Computed values

When the band of the O-H stretch of weakly hydrogen-bonded OH bonded to Si (the higher in wavenumber of 2 such; 2 modes per cell) at the reacting site before the step O-HfCl3* + glycol → O-HfCl2(OCH2CH2OH)* + HCl (earlier: HfCl4 binds at O-H and loses Cl as HCl) on low-cristobalite SiO2(101) (single-silanol coverage: 4.9 nm⁻²) (1.6 nm² cell) is calculated with r2SCAN+rVV10 (remark: not checked against measurements), the out-of-plane IR intensity per cell is 82 km/mol.